First-principles data

WF$_6$/H(1 ML, fcc)/Ru(0001), coverage 0.99 per nm², intact
functional: r2SCAN+rVV10
deformation energy of the surface: 0.00 eV
adsorbate distortion energy: 0.01 eV
interaction energy of the deformed adsorbate and surface: -0.38 eV
nonlocal correlation contribution to the adsorption energy (dispersion): -0.27 eV

NO/a-SiO$_2$ with 4.1 surface Si-CH$_3$ groups per nm², coverage 0.69 per nm², intact
functional: r2SCAN+rVV10
remark: one small patch, and a learned potential made the glass; at best metastable, as a reacted form is lower in r2SCAN+rVV10
deformation energy of the surface: 0.00 eV
adsorbate distortion energy: 0.00 eV
interaction energy of the deformed adsorbate and surface: -0.24 eV
nonlocal correlation contribution to the adsorption energy (dispersion): -0.17 eV
ΔE$_{ZPE}$ on adsorption: 0.02 eV
maximum harmonic frequency of the adsorbate: 1943 cm⁻¹

hydroxylated α-Al$_2$O$_3$(0001) (15.3 bridging OH per nm²) with adsorbed SbBr$_3$, coverage 0.73 per nm², intact
functional: r2SCAN+rVV10
deformation energy of the surface: 1.39 eV
adsorbate distortion energy: 1.44 eV
interaction energy of the deformed adsorbate and surface: -4.14 eV
nonlocal correlation contribution to the adsorption energy (dispersion): -0.53 eV
ΔE$_{ZPE}$ on adsorption: 0.01 eV
maximum harmonic frequency of the adsorbate: 198 cm⁻¹

Zr(NMe2)4 adsorbed on Si(110), with one H on each top Si atom, coverage 0.80 per nm², intact
functional: r2SCAN+rVV10
deformation energy of the surface: 0.01 eV
adsorbate distortion energy: 0.10 eV
interaction energy of the deformed adsorbate and surface: -0.68 eV
nonlocal correlation contribution to the adsorption energy (dispersion): -0.51 eV

atomic Cl adsorbed on amorphous HfO2 with 6.7 F per nm², coverage 0.84 per nm²
functional: r2SCAN+rVV10
remark: one small patch, and a learned potential made the glass; the surface is metastable, as it has a lower form
deformation energy of the surface: 1.94 eV
interaction energy of the deformed adsorbate and surface: -3.34 eV
nonlocal correlation contribution to the adsorption energy (dispersion): -0.14 eV
ΔE$_{ZPE}$ on adsorption: 0.03 eV
maximum harmonic frequency of the adsorbate: 307 cm⁻¹

propene adsorbed on bare Cu(111), coverage 1.14 per nm², intact
functional: r2SCAN+rVV10
deformation energy of the surface: 0.11 eV
adsorbate distortion energy: 0.20 eV
interaction energy of the deformed adsorbate and surface: -0.95 eV
nonlocal correlation contribution to the adsorption energy (dispersion): -0.34 eV

GeCl$_4$ on a free-standing MoS$_2$ monolayer, coverage 0.72 per nm², intact
functional: r2SCAN+rVV10
deformation energy of the surface: 0.00 eV
adsorbate distortion energy: 0.00 eV
interaction energy of the deformed adsorbate and surface: -0.39 eV
nonlocal correlation contribution to the adsorption energy (dispersion): -0.31 eV
ΔE$_{ZPE}$ on adsorption: 0.01 eV
maximum harmonic frequency of the adsorbate: 450 cm⁻¹

ZrCp(NMe2)3 adsorbed on Si0.5Ge0.5(100)-(2×1), with one Cl on each dimer atom, coverage 0.82 per nm², intact
functional: r2SCAN+rVV10
remark: the gap nearly closes, so it's sensitive to the cell and method; one random arrangement of the alloy
deformation energy of the surface: 0.01 eV
adsorbate distortion energy: 0.03 eV
interaction energy of the deformed adsorbate and surface: -0.65 eV
nonlocal correlation contribution to the adsorption energy (dispersion): -0.49 eV

N$_2$ on the bare surface of amorphous InGaZnO$_4$, coverage 0.86 per nm², intact
functional: r2SCAN+rVV10
remark: one small patch, and a learned potential made the glass
deformation energy of the surface: 0.04 eV
adsorbate distortion energy: 0.00 eV
interaction energy of the deformed adsorbate and surface: -0.42 eV
nonlocal correlation contribution to the adsorption energy (dispersion): -0.10 eV
ΔE$_{ZPE}$ on adsorption: 0.03 eV
maximum harmonic frequency of the adsorbate: 2435 cm⁻¹

HfBr$_4$/H(1 ML, fcc)/Co(0001), coverage 1.19 per nm², intact
functional: r2SCAN+rVV10
deformation energy of the surface: 0.00 eV
adsorbate distortion energy: 0.00 eV
interaction energy of the deformed adsorbate and surface: -0.54 eV
nonlocal correlation contribution to the adsorption energy (dispersion): -0.45 eV
ΔE$_{ZPE}$ on adsorption: 0.01 eV
maximum harmonic frequency of the adsorbate: 277 cm⁻¹

hexafluorobutadiene adsorbed on amorphous Si3N4 with 4.3 NH2 and 4.3 NH per nm², coverage 0.86 per nm², intact
functional: r2SCAN+rVV10
remark: one small patch, and a learned potential made the glass; the surface is metastable, as it has a lower form; at best metastable, as a reacted form is lower in r2SCAN+rVV10
deformation energy of the surface: 0.02 eV
adsorbate distortion energy: 0.01 eV
interaction energy of the deformed adsorbate and surface: -0.61 eV
nonlocal correlation contribution to the adsorption energy (dispersion): -0.37 eV

OH adsorbed on hydroxylated β-Ga2O3(010), with 5.8 terminal OH and 5.8 bridging OH per nm², coverage 0.73 per nm², intact
functional: r2SCAN+rVV10
deformation energy of the surface: 0.41 eV
adsorbate distortion energy: 0.00 eV
interaction energy of the deformed adsorbate and surface: -1.51 eV
nonlocal correlation contribution to the adsorption energy (dispersion): -0.14 eV
ΔE$_{ZPE}$ on adsorption: 0.12 eV
maximum harmonic frequency of the adsorbate: 3508 cm⁻¹

pyridine adsorbed on bare NiSi(010), in the setting Pnma, whose b is the shortest axis, coverage 0.89 per nm², intact
functional: r2SCAN+rVV10
remark: the thin slab distorts; the surface is metastable, as it has a lower form
deformation energy of the surface: 0.51 eV
adsorbate distortion energy: 2.77 eV
interaction energy of the deformed adsorbate and surface: -5.52 eV
nonlocal correlation contribution to the adsorption energy (dispersion): -0.56 eV

Zr(NEtMe)4 adsorbed on bare AlN(10-10), coverage 0.59 per nm², intact
functional: r2SCAN+rVV10
remark: partly dissociated, with a bond stretched by over 18%
deformation energy of the surface: 1.95 eV
adsorbate distortion energy: 5.54 eV
interaction energy of the deformed adsorbate and surface: -13.37 eV
nonlocal correlation contribution to the adsorption energy (dispersion): -1.34 eV

NH$_3$ on GaN(0001) where there are three Cl to every four outermost Ga atoms, coverage 0.95 per nm², intact
functional: r2SCAN+rVV10
remark: distant slab atoms move, so it may depend on the cell's size; the slab has an unscreened polarization field; at best metastable, as a reacted form is lower in r2SCAN+rVV10
deformation energy of the surface: 1.05 eV
adsorbate distortion energy: 0.02 eV
interaction energy of the deformed adsorbate and surface: -2.48 eV
nonlocal correlation contribution to the adsorption energy (dispersion): -0.16 eV
ΔE$_{ZPE}$ on adsorption: 0.16 eV
maximum harmonic frequency of the adsorbate: 3430 cm⁻¹

AlCl3 adsorbed on Ge(100)-(2×1), with one H on each dimer atom, coverage 0.78 per nm², intact
functional: r2SCAN+rVV10
deformation energy of the surface: 0.14 eV
adsorbate distortion energy: 0.26 eV
interaction energy of the deformed adsorbate and surface: -1.27 eV
nonlocal correlation contribution to the adsorption energy (dispersion): -0.32 eV
ΔE$_{ZPE}$ on adsorption: 0.02 eV
maximum harmonic frequency of the adsorbate: 581 cm⁻¹